{"formula": "SrHfRu4Si4", "sg": "C2/m", "case": "(010) surface, 8.3 Å film", "xc": "DFT (PBEsol)", "E_surf [J m⁻²]": 2.23}
{"formula": "Fe5Ni(100)", "sg": "No. 65", "case": "4.0 Å thick film", "xc": "DFT (PBE)", "E_surf [J m⁻²]": 2.20}
{"formula": "Au3Mg2(0001)", "sg": "No. 164", "case": "11.2 Å thick film", "xc": "DFT (LDA)", "remark": "doubtful: it includes the strain energy of another functional's geometry", "E_surf [J m⁻²]": 1.00}
{"formula": "HfTiO4(001)", "sg": "No. 4", "case": "10.2 Å thick film", "xc": "DFT (PBE)", "remark": "doubtful: it includes the strain energy of another functional's geometry", "E_surf [J m⁻²]": 2.59}
{"formula": "GeSiO4(010)", "sg": "No. 65", "case": "9.2 Å thick film", "xc": "PBEsol+D3(BJ)", "remark": "doubtful: it includes the strain energy of another functional's geometry", "E_surf [J m⁻²]": 1.71}
{"formula": "Fe2O3(0001)", "sg": "No. 167", "case": "6.6 Å thick film", "experiment": "Fe2O3 (haematite, R-3c): mean surface energy = 1.357 J/m² (surface free energy in vacuo)", "xc": "DFT (PBEsol)", "E_surf [J m⁻²]": 1.45}
{"formula": "Ta2O5(010)", "sg": "No. 59", "case": "6.5 Å thick film", "xc": "SevenNet-l3i5 (machine-learned potential)", "E_surf [J m⁻²]": 0.71}
{"formula": "TiGe2O6", "sg": "C2", "case": "(001) surface, 17.6 Å film", "xc": "PET-OMAD-S+D3(BJ) (machine-learned potential)", "E_surf [J m⁻²]": 0.84}
{"formula": "hcp Ru", "sg": "P63/mmc", "case": "(10-10) surface, 4.7 Å film", "xc": "MACE-MPA-0 (machine-learned potential)", "E_surf [J m⁻²]": 2.66}
{"formula": "TaW", "sg": "Pm-3m", "case": "(110) surface, 6.9 Å film", "xc": "MACE-MPA-0 (machine-learned potential)", "E_surf [J m⁻²]": 2.99}
{"formula": "GaInO3(0001)", "sg": "No. 148", "case": "18.8 Å thick film", "xc": "DFT (r2SCAN)", "E_surf [J m⁻²]": 1.33}
{"formula": "CuGaOS", "sg": "P3m1", "case": "(11-20) surface, 5.2 Å film", "xc": "PBEsol+D3(BJ)", "remark": "doubtful: it includes the strain energy of another functional's geometry", "E_surf [J m⁻²]": 0.82}